According to HSE, Sr3La2W2O12 [R-3] has a calculated band gap of 4.74 eV.
At the r²SCAN level, orthorhombic Ni$_4$BeSi [Pmn2$_1$] shows a calculated band gap of 0.00 eV.
At the r²SCAN level, EuTaO2N [P4/mmm] shows a calculated band gap of 0.00 eV.
At the r²SCAN level, orthorhombic Cr$_5$ReB$_3$ [Ima2] shows a density of 9.08 g/cm³ and a states at Fermi level of 0.718 per eV per atom.